Simulation summary

GFN1-xTB (tight binding) predicts that fluorite-type CoSi2 (Fm-3m) (+0.8% biaxial strain in the (001) plane) has a lowest Γ-point phonon frequency excluding acoustic modes (imaginary reported as negative) of 294.1 cm^-1. LDA gives tetragonal sodium orthophosphate (Na3PO4) (I-42m, #121) a ΔH_f of -2.4 eV/atom. Measurements on Na3PO4 (tetragonal, P-421c) find a formation enthalpy of -1917 kJ/mol (298 K). vdW-DF-cx gives orthorhombic RuTiPb2O6 (Pmm2, #25) ((001) plane strained biaxially by +1.6%) (remark: doubtful: the k-mesh, or the interpolation on it, may be too coarse) a density of electronic states g(E) within roughly 0.2 eV on either side of the Fermi level of 0.389 states/eV per atom and a spin polarization near the Fermi level of 9.59 %. MACE-MPA-0 (machine-learned potential) predicts that trigonal AlSc2N3 (P-3m1, #164) has a C44 of 133.9 GPa, a Voigt-Reuss-Hill Poisson ratio ν_VRH of 0.227, a polycrystalline longitudinal sound velocity of 9.824 km/s, a transverse acoustic velocity v_T in polycrystalline form of 5.837 km/s and an elastic Debye temperature θ_D of 878.6 K. revPBE predicts that TaNbC2 (P-6m2) (+1.6% biaxial strain in the (0001) plane) has a density of electronic states g(E) within roughly 0.2 eV on either side of the Fermi level of 0.450 states/eV per atom, an average v_F of 6.079 10⁵ m/s, a strain energy of 10.63 meV per atom and a mean biaxial stress (tension positive) of 7.827 GPa. PBE gives trigonal Mo7NbN8 (P3m1, #156) (under uniaxial strain of -1% in the [0001] direction) a unit-cell parameter a of 5.782 Å, a unit cell dimension c of 5.629 Å, a density of 8.934 g/cm³, a ⟨d_NN⟩ of 2.159 Å, a shortest Mo–neighbor distance in the first coordination shell of 2.152 Å and a longest Mo bond length in the first coordination shell of 2.213 Å. PBE gives monoclinic ZnCdO2 (Cm, #8) ((001) plane strained biaxially by -1%) a longest Cd bond length in the first coordination shell of 2.256 Å and a (001) out-of-plane strain of 1.156 %. PBEsol gives tetragonal ZnHgFeCr (P4mm, #99) (P = 8 GPa) (remark: not the ground state) a density of electronic states g(E) within roughly 0.2 eV on either side of the Fermi level of 0.842 states/eV per atom, an average v_F of 2.021 10⁵ m/s, a spin polarization near the Fermi level of -45.43 % and a maximum local spin moment of 2.863 Bohr magnetons. rev-vdW-DF2 gives MoVS4 (P-6m2) a density of electronic states g(E) within roughly 0.2 eV on either side of the Fermi level of 0.336 states/eV per atom, a spin polarization near the Fermi level of -36.43 % and a maximum local spin moment of 0.673 Bohr magnetons. SevenNet-0 (machine-learned potential) gives tetragonal Ni6FeMn (P4/mmm, #123) (remark: without LO-TO splitting) a highest optical phonon frequency at Γ of 288 cm^-1. bond-order (force field) predicts that trigonal ZnCdTe2 (P3m1, #156) ((0001) plane strained biaxially by +1%) has a volume per atom of 31 A^3/atom. MACE-MPA-0 (machine-learned potential) predicts that a 2D sheet of YLaGeI2 (under an in-plane biaxial strain of +0.75%) has a strain energy of 0.852 meV per atom and a mean in-plane 2D stress (positive = tensile) of 0.535 N/m.